DFT results

1. Sc3FeO (Pm-3m), (111) in-plane biaxial strain of -1%: r²SCAN V/N 16.3 Å³/atom